First-principles data

Crystal	Space group	Case	Theory	Remark	Result
isolated slab with 8 metal-atom layers built from bulk ferroelectric Pca21 HfO2 in the (100) orientation	-	unpassivated film, lattice optimized in the film plane, pre-relaxation areas, c is the polar axis	LDA on r²SCAN+rVV10 geometries	not checked against measurements	γ_surf (mean of both faces) 1.73 J m⁻²; E_rel (reference: bulk monoclinic P21/c) 390.2 meV per cation; bulk energy of the parent phase with respect to monoclinic P21/c bulk 48.6 meV per cation; absolute electrostatic potential energy difference between the vacuum regions on either side of the slab 0.00 eV
isolated slab with 6 metal-atom layers built from bulk P21/c ZrO2 in the (001) orientation	-	O → NH substitution, 1 per 27 Å² on each side	HSE06 on r²SCAN+rVV10 geometries	not checked against measurements	γ_surf (mean of both faces, relative to the crystal and free NH3 and H2O at 0 K) 2.13 J m⁻²; energy with respect to the bulk monoclinic (P21/c) phase and isolated NH3 and H2O molecules at 0 K 595.8 meV per cation; energy per O-to-NH exchange on the clean film by reaction with NH3 and loss of H2O (products minus reactants) 1.102 eV
scandium trialuminide (Al3Sc)	-	(332) surface plane, L12 structure, unreconstructed, vicinal to (111), second lowest-energy edge termination in PBEsol at midway chemical potentials, whose least coordinated atom is Sc with 7 neighbours, with 0.33 more Sc atoms per period than the crystal and its terraces would have	GGA-PBEsol	not checked against measurements	γ_surf (chemical potentials midway between the pure elements' limits) 1.53 J m⁻²
a free-standing (-101) film of 8 cation layers cut from monoclinic (P21/c) Hf0.5Zr0.5O2	-	Hf and Zr in alternate planes, with 1 × (O replaced by 2 Cl) on each face per 35 Å² cell	r²SCAN+rVV10	not checked against measurements	γ_surf (mean of both faces, relative to the crystal and free HCl and H2O at 0 K) 0.70 J m⁻²; energy with respect to the bulk monoclinic (P21/c) phase and isolated HCl and H2O molecules at 0 K 190.5 meV per cation; oxygen-to-chlorine substitution energy of the bare film per O replaced by 2 Cl (reactant HCl, byproduct H2O, negative if favorable) -2.251 eV; absolute electrostatic potential energy difference between the vacuum regions on either side of the slab 0.00 eV; ionisation energy change ΔIE from the bare film (bulk band-edge reference, two-face average) 2.29 eV
a free-standing (101) film of 5 cation layers cut from anatase (I41/amd) TiO2	-	bare	PBEsol on r²SCAN+rVV10 geometries	not checked against measurements	γ_surf (mean of both faces) 0.59 J m⁻²; absolute electrostatic potential energy difference between the vacuum regions on either side of the slab 0.01 eV
palladium silicide (Pd2Si)	P-62m	(20-21) surface plane, outer planes as cut: Pd/Pd2Si/Si/Pd at depths of 0.0/0.1/0.4/0.5 Å	RPBE//rev-vdW-DF2	not checked against measurements	γ_surf (at mid-range chemical potentials) 1.34 J m⁻²
tungsten disilicide (WSi2)	I4/mmm	(101) surface plane, outer planes as cut: Si/W/Si/Si at depths of 0.0/1.0/2.0/3.0 Å, axes: 3.2 × 3.2 × 7.9 Å	rev-vdW-DF2	not checked against measurements	γ_surf 2.31 J m⁻²
isolated slab of 8 cation layers cleaved from bulk α-Al2O3 (corundum, R-3c) along the (10-10) plane	-	4.8 x 4.8 x 13.0 Å reference cell for hkl, uncovered surfaces	LDA on r²SCAN+rVV10 geometries	not checked against measurements	γ_surf (mean of both faces) 2.59 J m⁻²; energy relative to the bulk α (corundum, R-3c) phase 621.6 meV per cation; absolute electrostatic potential energy difference between the vacuum regions on either side of the slab 0.00 eV
hafnium monosilicide (HfSi)	Pnma	(001) surface plane, outer planes as cut: Hf/Si/Si/Hf at depths of 0.0/0.1/1.2/1.3 Å, axes: 6.9 × 3.8 × 5.2 Å	rev-vdW-DF2	not checked against measurements	γ_surf 2.08 J m⁻²
tantalum trialuminide (Al3Ta)	I4/mmm	(211) surface plane, outer planes as cut: Al/Al/Al/Ta at depths of 0.0/0.4/0.8/1.3 Å, axes: 3.8 × 3.8 × 8.6 Å	RPBE//rev-vdW-DF2	not checked against measurements	γ_surf (at mid-range chemical potentials) 1.53 J m⁻²
dinickel silicide (Ni2Si)	Pnma	(110) surface plane, outer planes as cut: Ni/Ni/Si/Si at depths of 0.0/0.4/0.5/0.7 Å, axes: 5.0 × 3.7 × 7.0 Å	optB88-vdW//rev-vdW-DF2	not checked against measurements	γ_surf 2.03 J m⁻²
Pt2Si	I4/mmm	(103) surface, outer planes as cut: Pt/Pt/Si/Pt at depths of 0.0/0.9/1.3/1.8 Å, axes: 4.0 × 4.0 × 6.0 Å	rev-vdW-DF2	not checked against measurements	γ_surf (at mid-range chemical potentials) 1.94 J m⁻²; γ_surf (Si-poor limit) 1.72 J m⁻²; γ_surf (Si-rich limit) 2.16 J m⁻²